Simulation summary

At the r2SCAN+rVV10 level, a (11-20)-oriented surface of wurtsalt ZnZrN2 (remark: a learned potential puts a cut that couldn't be used 0.16 J/m² lower) shows a CBM depth below vacuum (semi-local functional) of 1.84 eV and an ionization energy (IE) calculated with a semilocal XC functional of 4.36 eV.

At the r2SCAN level, Hf3C2 (#12) shows an atomic volume of 14.9 Å³ per atom.

According to G0W0@r2SCAN (with r2SCAN's spin-orbit coupling added), SrMg2N2 (#164) has a calculated direct QP gap (G₀W₀+SOC) of 3.35 eV and a calculated minimum direct gap minus fundamental gap from G0W0 with spin-orbit coupling of 0.00 eV.

According to QSGW, Hg3CdTe4 (P-43m) has a calculated band gap E_g of 0.45 eV.

At the r2SCAN level, Fe in an interstitial position in Cd4ZnO5 (#160) (remark: may include the filling of a band, with the framework broken) shows an E_b of one added Fe atom of 0.20 eV.

At the r2SCAN+U+rVV10 level, KGdCuO3 (#12) shows a magnetic moment per atom of 0.00 μB per atom.

According to HSE06, Zr3CuS (Cmcm) has a calculated band gap E_g of 0.00 eV.

According to r2SCAN, NiMn2N2 (#139) has a modulus of elasticity in shear of 104 GPa and a Young modulus of 262 GPa.

At the HSE06 level, BiNbO4 (Pnna) shows a HSE06 minimum same-k energy spacing from the lowest conduction band to the next near the conduction band minimum (up to 5 eV) of 0.07 eV.

According to r2SCAN, a (111)-oriented surface of Ga16Mo7O42(SO6) (#69) has a specific surface energy of 0.64 J m-2.

At the r2SCAN level, Ni5SiS2 (#139) shows a crystal density of 5.93 g/cm^3, an energy relative to competing phases of -3 meV atom⁻¹, a cohesive energy of 4.70 eV per atom and a density of states at the Fermi energy of 0.41 per eV per atom.

At the r2SCAN level, CaRhBi (#62) (nonmagnetic calculation) shows a crystal density of 8.39 g/cm^3, a cohesive energy of 3.91 eV per atom and a density of states at the Fermi energy of 0.467 per eV per atom.

At the r2SCAN level, a (013)-oriented surface of monoclinic Y2WO6 (on: cation) (remark: with the H2O split) shows a cation-site H2O adsorption energy of -1.70 eV and a cation-site adsorption energy of H2O relative to that of NH3 of -0.43 eV.

According to HSE06, BaPb(BO3)2 (#148) has a calculated minimum direct band gap of 4.17 eV.

At the r2SCAN level, Ba2O(SO4) (#14) shows an enthalpy of formation of -2.51 eV per atom.

According to r2SCAN, In2(CN2)3 (#167) (face: (0 0 1)) has a γ_(001) for the most stable termination of 1.02 J m-2.

At the HSE06 level, CsCa(CO3)F (P-62m) shows a calculated band gap E_g of 6.38 eV.

According to HSE06, as a correction to r2SCAN+rVV10, a (001)-oriented surface of Ag2CdSiO4 (#82) (remark: the crystal distorts in a learned potential) has an ionization energy I from DFT-HSE06 of 5.85 eV and a depth of the HSE06 conduction band edge below the vacuum level at the most stable surface of 4.61 eV.

According to r2SCAN with spin-orbit coupling, CdZn4Se5 (#119) has a linear-in-k spin-splitting parameter of the conduction band edge from r²SCAN of 0.01 eV Å, a relative weight of the Rashba component in the r2SCAN conduction-band-edge spin texture of 0.00 % and a valley splitting Δ_v of the valence band edge at the r²SCAN level of 0.000 meV.

At the r2SCAN+rVV10 level, the (10-14) surface of Bi2In2Se5 (P-3m1) shows a specific surface energy of 0.49 J m-2.

According to HSE06, NiHg7As8P8 (#1) has a calculated band gap E_g of 0.29 eV.

According to r2SCAN, Mg4HgS5 (#82) has an enthalpy of formation of -1.36 eV per atom.

According to r2SCAN, Mn3Pt12In (#123) has a highest magnetic moment on any atom of 4.06 μB, a spontaneous magnetization of 0.66 T, a Fermi-level spin polarization magnitude of 20 % and an E(lowest non-FM order) − E(FM) of 9 meV per magnetic atom.

According to PBEsol, CaGe (Cmcm) has a crystal density of 3.90 g/cm^3, an energy relative to competing phases of -50 meV atom⁻¹ and a density of states at the Fermi energy of 0.45 per eV per atom.

At the r2SCAN0 level, Ba7CdAl16O32 (#1) shows a magnetic moment per atom of 0.00 μB per atom.

At the the study of a defect in HSE06 (with r2SCAN+rVV10's lattice and size correction) level, Cl in an interstitial position in Sn2WO5 (#14) shows an E_C − E_D (HSE06) of 1.17 eV, an acceptor transition level of the defect above the valence band maximum (HSE06) of 1.74 eV and a deepest defect level from the nearest band edge (HSE06) of 1.17 eV.

At the rev-vdW-DF2 level, YIn2Se4 (#166) shows a magnetic moment per atom of 0.00 μB per atom.

According to r2SCAN, the (110) surface of DyCoSi2 (Cmcm) (no spin) has a specific surface energy of 1.67 J m-2.

At the r2SCAN+rVV10 level, M-LiTa3O8 shows a crystal density of 8.29 g/cm^3, an energy relative to competing phases of -9 meV atom⁻¹ and a cohesive energy of 7.20 eV per atom.

At the r2SCAN level, V4GaN2 (#63) shows an atomic volume of 11.0 Å³ per atom.

According to r2SCAN+rVV10, HgIn4As4Se (R3m) has an enthalpy of formation of -0.34 eV per atom.

According to r2SCAN, a (31-1)-oriented surface of Ba2Sn3S8 (#12) has a specific surface energy of 0.26 J m-2.